Compound	Space group	Functional	Formation energy from the elements [eV/atom]
Mo3TiS5Se3	P3m1	PBE+D3(BJ)	-0.95